Calculated properties

compound & symmetry & system & method & remark & ΔE$_f$ [eV atom⁻¹] & experimental value \\
\hline
AgInSn & Cm & - & PBE+D3(BJ) & doubtful: it includes the strain energy of another functional's geometry & 0.0 & - \\
In$_2$GaSb$_3$Te$_9$ & - & ultrathin sheet & RPBE & doubtful: it includes the strain energy of another functional's geometry & -0.2 & - \\
CoPtNi & P3m1 & - & DFT (r2SCAN) & doubtful: it includes the strain energy of another functional's geometry & 0.0 & - \\
LaCo3Ni2 & Cmmm & - & DFT (r2SCAN) & doubtful: it includes the strain energy of another functional's geometry & -0.1 & - \\
Mo$_2$AsP & Pmn2$_1$ & - & DFT-LDA & doubtful: it includes the strain energy of another functional's geometry & -0.4 & - \\
W3MoS6Se2 & Cm & sheet, 1 layer & SevenNet-l3i5+D3(BJ) (machine-learned potential) & - & -0.8 & - \\
GeNiSi & F-43m & - & PET-OMat-S (machine-learned potential) & - & -0.2 & - \\
TaW & Cmmm & - & DFT (PBE) & - & -0.1 & - \\
Ti$_2$HfCN$_2$ & Imm2 & - & RPBE & doubtful: it includes the strain energy of another functional's geometry & -1.5 & - \\
FeTeS & P2$_1$/c & - & BLYP & doubtful: it includes the strain energy of another functional's geometry & 0.1 & - \\
ZrVS$_8$ & P422 & - & DFT (PBE) & - & -0.8 & - \\
W$_2$Cr$_2$PN$_3$ & P3m1 & - & DFT (r2SCAN) & doubtful: it includes the strain energy of another functional's geometry & -0.3 & - \\
HfSiO4 & Pmma & - & DFT (PBE) & - & -3.0 & HfSiO4 (hafnon (zircon structure), I41/amd): formation enthalpy = -2050.6 kJ/mol (298 K, drop solution calorimetry) \\
WMoTe$_4$ & Pmn2$_1$ & - & r2SCAN+D3(BJ) & - & -0.2 & - \\
SrCa$_3$Zn$_2$W$_2$O$_{12}$ & P1 & - & vdW-DF-C09 & - & -2.9 & - \\
Ba$_4$Pt$_2$LiAuAs$_4$ & Imm2 & - & vdW-DF2 & doubtful: it includes the strain energy of another functional's geometry & -1.0 & - \\
Zn$_2$SnGeN$_4$ & Pc & - & PET-MAD-S 1.6 (machine-learned potential) & - & -0.3 & - \\
MoReS2Se2 & Cm & - & DFT-LDA & doubtful: it includes the strain energy of another functional's geometry & -0.6 & - \\
Co2RhAl3 & P-3m1 & - & SevenNet-0 (machine-learned potential) & - & -0.8 & - \\
InAl$_5$N$_6$ & Cm & - & PBE+D3(BJ) & doubtful: it includes the strain energy of another functional's geometry & -1.2 & - \\
Sn$_2$PtS$_5$Se & P3m1 & - & DFT-LDA & doubtful: it includes the strain energy of another functional's geometry & -0.5 & - \\
AgCoAl & I4mm & - & DFT (PBE) & doubtful: it includes the strain energy of another functional's geometry & 0.0 & - \\
AlTaO4 & Cmc21 & - & DFT (PBE) & - & -2.7 & - \\
CoNi$_2$Si$_6$ & Immm & - & PW91 & doubtful: it includes the strain energy of another functional's geometry & -0.4 & - \\